NbAsO₅(100) surface [P4/n], 6.6 Å thick layer by PBEsol → surface energy 0.89 J/m2
Pd₅AuAl₆(001) surface [P2/m], 19.5 Å thick layer by rMS-RPBEl (remark: doubtful: it includes the strain energy of another functional's geometry) → surface energy 1.30 J/m2
Li₂SrAg₂P₂(101̄1) surface [R3̄m], 7.4 Å thick layer by PET-MAD-S 1.6 (machine-learned potential) → surface energy 1.05 J/m2
Zr₃Co₂PdAl₃(101̄0) surface [P6̄2m], 18.0 Å thick layer by HSE06 (remark: doubtful: it includes the strain energy of another functional's geometry) → surface energy 2.27 J/m2
CaHf₂Ir₂(100) surface [I4/mmm], 6.6 Å thick layer by vdW-DF-cx (remark: doubtful: it includes the strain energy of another functional's geometry) → surface energy 2.03 J/m2
HfMn₆Sn₆(101̄1) surface [P6/mmm], 4.1 Å thick layer by PET-OMat-S (machine-learned potential) → surface energy 1.01 J/m2
Ni2Se3 [R-3c], (10-11) surface, 5.0 Å film by PET-OMat-S (machine-learned potential) → surface energy 0.41 J/m2
Nb₂MoZn(110) surface [P4/mmm], 6.9 Å thick layer by r²SCAN → surface energy 2.35 J/m2